Within HSE, oxygen vacancy with incorporated nitrogen near the interface between amorphous HfO2 and the amorphous InGaZn4O7 beneath it (2.7 Å into the amorphous InGaZn4O7 from interface 1) (remark: one site in one model; shallow levels aren't counted; the passivant doesn't stay bonded at the defect; the defect moves or rebonds away from this site; includes a wider rearrangement of the stack; a more oxidized form may be more stable; its depth differs with its charge) is found to have a stable charge state at the VBM of amorphous InGaZn4O7 of 5 e.